First-principles data

According to rev-vdW-DF2, O adsorbed on Si-terminated Mo3Si(110) (O coverage 4.4 atoms/nm² (3 per cell), most weakly bound adatom at its most stable site, the rest staying adsorbed) has a greatest distance moved by a host atom under the combined influence of the cell's O atoms of 0.22 Å and an elastic energy stored in the cell's host lattice by all its oxygen atoms of 0.48 eV.
According to rev-vdW-DF2, the H penetration TS at ScSi(010) (Sc-terminated) (axes c < a < b, 1.7 H atoms/nm², between its most stable site on the surface and that up to 2.15 Å deep) has a maximum host-atom displacement of 0.22 Å and a host-lattice distortion energy E_dist of 0.19 eV.
At the rev-vdW-DF2 level, subsurface H_i in TiSi2(111) (C54 phase, Si termination) (axes a < b < c, 1.5 H atoms/nm², most stable site 2.15 to 4.3 Å deep) (remark: the clean surface is partly reconstructed) shows a maximum host-atom displacement of 0.18 Å and a host-lattice distortion energy E_dist of 0.21 eV.
At the rev-vdW-DF2 level, nitrogen interstitial in the subsurface region of Cu(111) (2.0 N/nm², most stable site at depth ≤ 2.15 Å) shows a maximum host-atom displacement of 0.23 Å and a host-lattice distortion energy E_dist of 0.54 eV.
At the rev-vdW-DF2 level, subsurface interstitial H under the Nb(110) surface (1.6 H atoms/nm², most stable site up to 2.15 Å deep) shows a maximum host-atom displacement of 0.13 Å and a host-lattice distortion energy E_dist of 0.14 eV.
At the rev-vdW-DF2 level, interstitial F in the subsurface of Al/Rh-terminated RhAl(110) (F coverage of 1.3 atoms/nm², most favorable site 2.15 to 4.3 Å beneath the surface) shows a maximum host-atom displacement of 0.39 Å and a host-lattice distortion energy E_dist of 2.34 eV.
According to rev-vdW-DF2, O adsorbed on Al-terminated Al3Ti(110) (O coverage 5.7 atoms/nm² (4 per cell), most weakly bound adatom at its most stable site, the rest staying adsorbed) (remark: metastable, as a structure with another adatom moved lies lower) has a greatest distance moved by a host atom under the combined influence of the cell's O atoms of 0.30 Å and an elastic energy stored in the cell's host lattice by all its oxygen atoms of 0.75 eV.
At the rev-vdW-DF2 level, interstitial F in the subsurface of Al/Sc-terminated Al3Sc(111) (F coverage of 1.1 atoms/nm², most favorable site 2.15 to 4.3 Å beneath the surface) shows a maximum host-atom displacement of 0.36 Å and a host-lattice distortion energy E_dist of 0.69 eV.
At the rev-vdW-DF2 level, subsurface interstitial Cl under the Si-terminated tetragonal MoSi2(112) surface (1.2 Cl atoms/nm², most stable site 2.15 to 4.3 Å deep) (remark: metastable, as a structure with a displaced host atom lies over 1 eV lower) shows a maximum host-atom displacement of 0.72 Å and a host-lattice distortion energy E_dist of 4.70 eV.
According to rev-vdW-DF2, nitrogen interstitial in the subsurface region of W(110) (1.8 N/nm², most stable site at depth ≤ 2.15 Å) has a maximum host-atom displacement of 0.66 Å and a host-lattice distortion energy E_dist of 1.68 eV.
According to rev-vdW-DF2, atomic O on the stepped Ir(211) surface (the most weakly bound atom of an adsorbed layer of 9.6 O atoms/nm² (7 per cell), with the others left on the surface, most stable site) has a greatest distance moved by a host atom under the combined influence of the cell's O atoms of 0.21 Å and an elastic energy stored in the cell's host lattice by all its oxygen atoms of 0.88 eV.
At the rev-vdW-DF2 level, atomic H on the Si-terminated MnP-type RhSi(011) surface (axes b < a < c, 1.3 H atoms/nm², most stable site) shows a maximum host-atom displacement of 0.12 Å and a host-lattice distortion energy E_dist of 0.12 eV.